First-principles data

Calculations on intermetallic In₄Pd₆SnPb [C2/m] with HSE06 hybrid DFT yield a density of states N(E) averaged over approximately EF ± 0.4 eV of 0.244 states/eV per atom.
Calculations on intermetallic CrAl₃ [I4/mmm] (+1% [001] uniaxial strain) with DFT-LDA (remark: not the ground state) yield a density of states N(E) averaged over approximately EF ± 0.2 eV of 0.598 states/eV per atom, a spin polarization ratio near the Fermi energy of 28.46 %, a largest single-site spin moment (m_max) of 1.755 Bohr magnetons, a MAE (positive for easy axis) of 0.013 meV atom⁻¹, a magnetocrystalline anisotropy constant K (K > 0 for an easy axis) of 0.152 MJ/m³ and an orbital magnetic moment of the most magnetic element of 0.003 Bohr magnetons.
With OFR2, we obtain for the cesium rubidium palladium germanide CsRbPdGe₂ [P6̄m2] a formation enthalpy of -0.07 eV per atom.
With PET-OMat-S (machine-learned potential), we obtain for intermetallic Fe₂Mn₃Pt [P3̄m1] (-3.6% biaxial strain parallel to (0001)) a mean atomic volume of 12.0 Å³ per atom.
With HSE06 hybrid DFT, we obtain for Mn2FePtNi8 [Cm] (+1.6% biaxial strain in the (100) plane) a theoretical E_gap of 0.00 eV.
Calculations on ordered Mg₀.₅Cd₀.₅PbO₂ [Pmm2] with rev-vdW-DF2 yield a lowest optical-branch frequency at the BZ center (negative for an imaginary mode) of 28.44 1/cm, a strong optical absorption onset E_onset at 10 μm⁻¹ of 2.095 eV, a power reflection coefficient at 589 nm of 30.61 %, an index of refraction at 589 nm of 3.397, an imaginary part of the refractive index at 589 nm of 0.498 and an index of refraction at 193 nm of 1.641.
Calculations on alpha-O [C2/m] (starting from the C2/m structure) with HSE06+D3(BJ) yield a net spin moment of 1.00 Bohr magnetons per atom.
With HSE06 hybrid DFT, we obtain for trirutile Li₂TiF₆ (+2.4% (100) biaxial strain, out-of-plane dimension fixed) a theoretical E_gap of 6.68 eV.
Calculations on Pb5TeSe4 [C2/m] (at 3 GPa) with HSE06 hybrid DFT yield a theoretical E_gap of 0.71 eV.
Calculations on the barium iridium oxide Ba₂IrO₆ [Fm3̄m] with MACE-MPA-0 (machine-learned potential) yield a Voigt–Reuss–Hill shear modulus of 16.35 GPa, a Hill-averaged Young's modulus of 44.46 GPa, an elastic stiffness constant C11 of 72.61 GPa, an elastic stiffness constant C12 of 42.85 GPa, an elastic stiffness constant C44 of 17.41 GPa and a Poisson's ratio (Voigt–Reuss–Hill average) of 0.360.
With PET-OMat-S (machine-learned potential), we obtain for the tantalum cobalt silicide TaCoSi [F4̄3m] a mean atomic volume of 14.9 Å³ per atom.
Calculations on LaCoSb [I41md] with HSE06 hybrid DFT (remark: doubtful: it relaxed to a cell whose proportions differ from the given one's by over 8%) yield a bulk modulus B of 90 GPa.
With DFT-LDA, we obtain for the yttrium sodium lead sulfide YNaPb₂S₄ [P2/m] a formation enthalpy of -1.25 eV per atom.
With DFT (PBEsol), we obtain for CsCl-type CsBr [Pm-3m] an average electron effective mass of 0.30 m_0.
With r2SCAN meta-GGA, we obtain for intermetallic HfNi₃ [Pmmn] a bulk modulus B of 194 GPa.
With Hartree-Fock, we obtain for CN2OSe2 [P212121] a 50th-percentile optical transition energy of 14.48 eV.
Calculations on KAlO2 [Pbca] (-0.8% biaxial strain in the (001) plane) with DD-r²SCANH yield a theoretical min. direct gap of 8.264 eV.
Calculations on intermetallic TiGa₇ [Fm3̄m] (+0.5% biaxial strain parallel to (001)) with HSEsol yield a density of states N(E) averaged over approximately EF ± 0.2 eV of 0.460 states/eV per atom, an E_strained − E_unstrained of 0.328 meV atom⁻¹ and an average in-plane stress (σxx + σyy)/2 (tensile > 0) of 0.605 GPa.
With PET-OMat-S (machine-learned potential), we obtain for Nb5Mn [P4/mmm] (+2% uniaxial strain along [100]) an E_strained − E_unstrained of 3.611 meV atom⁻¹ and an axial stress under uniaxial loading (tensile positive) of 3.336 GPa.
With MACE-MPA-0+D3(BJ) (machine-learned potential), we obtain for the cesium rhenium oxide Cs₃ReO₄ [Imm2] a lowest optical-branch frequency at the BZ center (negative for an imaginary mode) of 15.35 1/cm.
Calculations on intermetallic Ni₂Co₅Cu [Cmmm] (with the lattice vectors of Pt₂Co₅Cu) with DFT (PBEsol) yield a ⟨dNN⟩ of 2.511 Å and a mean bond length between the Ni site and its 12 nearest neighbours of 2.556 Å.
Calculations on the niobium tungsten oxide NbW₂O₆ [P4₂/mnm] with r2SCAN meta-GGA yield a density of states N(E) averaged over approximately EF ± 0.4 eV of 0.423 states/eV per atom.
With PET-MAD-S 1.6 (machine-learned potential), we obtain for HfTi4N [C2/c] a bulk modulus B of 127 GPa.
Calculations on ScRh4In3 [R-3m] with r²SCAN-L (remark: doubtful: the average over energy may be far from the value at the Fermi level itself, and can even change the other way) yield a density of states N(E) averaged over approximately EF ± 0.2 eV of 0.518 states/eV per atom.